Computed values

PET-OMat-S (machine-learned potential) run on Ga4BAs3Sb2 [Cm, monoclinic] finished: elastic Debye temperature = 310.1 K
PBEsol run on Sn4CdPbS2Te4 [Cm, monoclinic] finished: elastic Debye temperature = 197.4 K
PBEsol run on AlPS2Se2 [C2] finished: elastic Debye temperature = 243.8 K
PBEsol run on CSi5 [P3m1, trigonal] finished: elastic Debye temperature = 615.6 K
SevenNet-l3i5 (machine-learned potential) run on AlB3Sb3As [Pm, monoclinic] finished: elastic Debye temperature = 320.6 K
PBEsol run on PtAs2 [C2/c, monoclinic] finished: elastic Debye temperature = 286.3 K; vs measured: PtAs2 (Pa-3): Debye temperature = 325 K (approximate)
PBEsol run on D022-TiGa3 [I4/mmm, tetragonal] finished: elastic Debye temperature = 456.7 K
PBEsol run on CdMg5S4Te2 [P3m1, trigonal] finished: elastic Debye temperature = 233.7 K